Simulation summary

| Compound | System | Functional | Remark | Result |
|---|---|---|---|---|
| polar orthorhombic (Pca21) HfO2 with Y on 6.25% of the cation sites and compensating vacancies on 1.56% of the O sites | stress-free, one quasi-random Hf30Y2O63 cell, uniform polarization reversal with the polar and spacer layers swapping roles | r²SCAN+rVV10 | not checked against measurements | energy of the reversed state relative to the start, with the dopants left in place 16.6 meV per formula unit; spontaneous polarization (half the charge switched along c) 49.3 μC/cm² |
| polar orthorhombic (Pca21) HfO2 with Sr on 3.12% of the cation sites and compensating vacancies on 1.56% of the O sites | (001) film at +1% biaxial strain, one quasi-random Hf31SrO63 cell, uniform polarization reversal through the tetragonal structure | PBEsol | not checked against measurements; the tetragonal structure is no minimum here, so the path may pass by others | energy of the reversed state relative to the start, with the dopants left in place 22.8 meV per formula unit; spontaneous polarization (half the charge switched along c) 46.5 μC/cm² |
| polar orthorhombic (Pca21) Hf0.5Zr0.5O2 with Al on 6.25% of the cation sites and compensating vacancies on 1.56% of the O sites | (111) film at +1% biaxial strain, one quasi-random Hf15Zr15Al2O63 cell, uniform polarization reversal with the polar and spacer layers swapping roles | r²SCAN+rVV10 | not checked against measurements | energy of the reversed state relative to the start, with the dopants left in place 25.3 meV per formula unit; spontaneous polarization (half the charge switched along c) 40.7 μC/cm²; spontaneous polarization (normal to the film) 23.4 μC/cm² |
| polar orthorhombic (Pca21) HfO2 with Y on 6.25% of the cation sites, Ti on 3.12% of the cation sites and compensating vacancies on 1.56% of the O sites | stress-free, one quasi-random Hf29Y2TiO63 cell, uniform polarization reversal with the polar and spacer layers swapping roles | LDA | not checked against measurements | energy of the reversed state relative to the start, with the dopants left in place 9.8 meV per formula unit; spontaneous polarization (half the charge switched along c) 52.2 μC/cm² |
| polar orthorhombic (Pca21) Hf0.5Zr0.5O2 with Si on 3.12% of the cation sites | stress-free, one quasi-random Zr16Hf15SiO64 cell, uniform polarization reversal with the polar and spacer layers swapping roles | r²SCAN+rVV10 | not checked against measurements | energy of the reversed state relative to the start, with the dopants left in place 2.7 meV per formula unit; spontaneous polarization (half the charge switched along c) 50.2 μC/cm² |
| Gd,Nb-codoped polar orthorhombic HfO2 (Pca2₁) with 6.25% Gd and 6.25% Nb on the cation sites | stress-free, one quasi-random Hf28Gd2Nb2O64 cell, uniform polarization reversal with the polar and spacer layers swapping roles | r2SCAN | not checked against measurements | energy of the reversed state relative to the start, with the dopants left in place -1.8 meV per formula unit; spontaneous polarization (half the charge switched along c) 51.5 μC/cm² |
| polar orthorhombic (Pca21) ZrO2 with Fe on 18.8% of the cation sites and compensating vacancies on 4.69% of the O sites | stress-free, one quasi-random Zr26Fe6O61 cell, uniform polarization reversal through the tetragonal structure | r²SCAN+rVV10 | not checked against measurements; includes an atom's hop to another site; an electronic state is unsure | energy of the reversed state relative to the start, with the dopants left in place -25.6 meV per formula unit; spontaneous polarization (half the charge switched along c) 36.7 μC/cm² |
| polar orthorhombic (Pca21) Hf0.5Zr0.5O2 with Y on 3.12% of the cation sites and Ta on 3.12% of the cation sites | stress-free, one quasi-random Hf15Zr15YTaO64 cell, uniform polarization reversal with the polar and spacer layers swapping roles | r²SCAN+rVV10 | not checked against measurements | energy of the reversed state relative to the start, with the dopants left in place -0.1 meV per formula unit; spontaneous polarization (half the charge switched along c) 53.3 μC/cm² |
| polar orthorhombic (Pca21) HfO2 with Ce on 6.25% of the cation sites | (111) film at +2% biaxial strain, one quasi-random Hf30Ce2O64 cell, uniform polarization reversal with the polar and spacer layers swapping roles | r2SCAN | not checked against measurements | energy of the reversed state relative to the start, with the dopants left in place 0.0 meV per formula unit; spontaneous polarization (half the charge switched along c) 44.2 μC/cm² |
| La,W-codoped polar orthorhombic HfO2 (Pca2₁) with 12.5% La and 6.25% W on the cation sites | stress-free, one quasi-random Hf26La4W2O64 cell, uniform polarization reversal with the polar and spacer layers swapping roles | r²SCAN+rVV10 | not checked against measurements | energy of the reversed state relative to the start, with the dopants left in place 14.0 meV per formula unit; spontaneous polarization (half the charge switched along c) 44.8 μC/cm² |
| Y,Ta-codoped polar orthorhombic Hf0.5Zr0.5O2 (Pca2₁) with 6.25% Y and 6.25% Ta on the cation sites | stress-free, one quasi-random Hf14Zr14Y2Ta2O64 cell, uniform polarization reversal with the polar and spacer layers swapping roles | r2SCAN | not checked against measurements | energy of the reversed state relative to the start, with the dopants left in place -2.5 meV per formula unit; spontaneous polarization (half the charge switched along c) 51.3 μC/cm² |
| polar orthorhombic HfO2 containing Zr on 50% of the cation sites in a planar arrangement, adjacent cation planes normal to the a axis being filled in turn | stress-free, Hf16Zr16O64 cell, uniform polarization reversal with the polar and spacer layers swapping roles | LDA | not checked against measurements | energy of the reversed state relative to the start, with the dopants left in place 0.0 meV per formula unit; spontaneous polarization (half the charge switched along c) 56.8 μC/cm² |
| polar orthorhombic (Pca21) Hf0.5Zr0.5O2 with Ti on 6.25% of the cation sites | stress-free, one quasi-random Hf15Zr15Ti2O64 cell, uniform polarization reversal with the polar and spacer layers swapping roles | r²SCAN+rVV10 | not checked against measurements | energy of the reversed state relative to the start, with the dopants left in place 0.0 meV per formula unit; spontaneous polarization (half the charge switched along c) 53.5 μC/cm² |
| polar orthorhombic (Pca21) ZrO2 with Ti on 3.12% of the cation sites | stress-free, one quasi-random Zr31TiO64 cell, uniform polarization reversal with the polar and spacer layers swapping roles | LDA | not checked against measurements | energy of the reversed state relative to the start, with the dopants left in place 0.0 meV per formula unit; spontaneous polarization (half the charge switched along c) 56.6 μC/cm² |
| polar orthorhombic (Pca21) Hf0.5Zr0.5O2 with Sc on 6.25% of the cation sites and compensating vacancies on 1.56% of the O sites | (001) film at 0% biaxial strain, one quasi-random Hf15Zr15Sc2O63 cell, uniform polarization reversal with the polar and spacer layers swapping roles | PBEsol | not checked against measurements | energy of the reversed state relative to the start, with the dopants left in place 13.2 meV per formula unit; spontaneous polarization (half the charge switched along c) 50.4 μC/cm² |
| polar orthorhombic (Pca21) HfO2 with Al on 3.12% of the cation sites, Gd on 3.12% of the cation sites and compensating vacancies on 1.56% of the O sites | stress-free, one quasi-random Hf30AlGdO63 cell, uniform polarization reversal with the polar and spacer layers swapping roles | PBEsol | not checked against measurements | energy of the reversed state relative to the start, with the dopants left in place 21.1 meV per formula unit; spontaneous polarization (half the charge switched along c) 47.9 μC/cm² |